Simulation summary

According to r2SCAN+rVV10, P on Se's site in free-standing monolayer 2H-WSe2 (remark: not checked against measurements) has a formation energy when neutral (from black P and solid Se) of 1.50 eV.
At the HSE06 level, substitutional Ti on the W site next to S vacancy in freestanding 2H-WS2 monolayer (remark: not checked against measurements) shows a formation energy when neutral (from hcp Ti, bcc W and α-S) of 2.54 eV.